1. rock-salt InP [Fm-3m], (110) surface, 3.9 Å film: revPBE surface energy 0.35 J/m2; vs observed: InP (F-43m): surface energy = 0.86 J/m² (single crystal, (110) face, indentation bend fracture)
2. LaFeGe3 [I4mm], (100) surface, 6.5 Å film: SevenNet-0 (machine-learned potential) surface energy 0.88 J/m2